First-principles data

r²SCAN+D3(BJ) predicts that AgCu3Au3In (P-6m2) (1 + 1 superlattice) (remark: doubtful: the k-mesh, or the interpolation on it, may be too coarse) has a N(E) within ~0.4 eV of E_F of 0.249 states/eV per atom.